HSE06 gives the point defect O_Se in 2H-WSe2 (2H stacking, experimental cell dimensions, defect charge 0, trigonal C3v configuration) a mean distance from O to 3 W neighbours (for the defect's O) of 2.063 Å.